Computed values

formula & case & functional & remark & result \\
\hline
vacuum-separated HfO₂ (101) slab containing 3 cation planes and constructed from the tetragonal structure (space group P42/nmc) & Miller indices refer to a 3.6 × 3.6 × 5.2 Å cell, 4 O per 45 Å² cell on each surface replaced by 2 F each & HSE06 on r²SCAN+rVV10 geometries & not checked against measurements; it may have no barrier to the lower form; only metastable; the k-mesh can miss a band edge & electron affinity (EA) based on the bulk conduction band edge, averaged over the top and bottom surfaces 5.23 eV \\
a free-standing (111) film of 5 cation layers cut from non-polar orthorhombic (Pbcn) ZrO2 & indexed on a 5.0 × 5.6 × 5.2 Å cell, with 2 × (O replaced by 2 F) on each face per 48 Å² cell & one-shot HSE06 on r²SCAN+rVV10 orbitals and geometries & not checked against measurements; the Pbcn crystal isn't quite a minimum; the k-mesh can miss a band edge & electron affinity (EA) based on the bulk conduction band edge, averaged over the top and bottom surfaces 3.40 eV \\
a free-standing (001) film of 4 cation layers cut from tetragonal (P42/nmc) Hf0.5Zr0.5O2 & indexed on a 3.6 × 3.6 × 5.2 Å cell, Hf and Zr in alternate planes, bare & HSE06 on r²SCAN+rVV10 geometries & not checked against measurements; it may have no barrier to the lower form; only metastable; the k-mesh can miss a band edge & electron affinity (EA) based on the bulk conduction band edge, averaged over the top and bottom surfaces 2.87 eV \\
a free-standing (001) film of 6 cation layers cut from anatase (I41/amd) TiO2 & 2×2 cell, with 3 NH3 taken up on each face per 57 Å² cell & one-shot HSE06 on r²SCAN+rVV10 orbitals and geometries & not checked against measurements; sensitive to the arrangement of H; one-shot gaps come out too wide in this compound; the k-mesh can miss a band edge & electron affinity referenced to the higher of the slab's two vacuum levels 2.15 eV; depth of the conduction band minimum below the lower of the two surface vacuum levels 1.58 eV; theoretical bandgap energy (counting any surface states) 3.77 eV \\